First-principles data

| crystal | symmetry | theory | formation energy [eV per atom] |
|---|---|---|---|
| NaRhS2 | P-3m1, No. 164 | PET-OMAD-S (machine-learned potential) | -0.81 |